Calculated properties

Task: estimate the PET-OMat-S (machine-learned potential) result for ordered Mg0.2Hg0.8S0.2Te0.8 (space group #119) (pressurized to 4.5 GPa) (remark: without LO-TO splitting).
Answer: maximum zone-center phonon frequency (no LO-TO splitting) 290 cm^-1